Computed values

When SnZnLi2S4 in No. 121 is calculated with MACE-MPA-0 (machine-learned potential) (remark: without LO-TO splitting), the highest phonon wavenumber at q = 0 (without LO–TO splitting) is 378 cm^-1.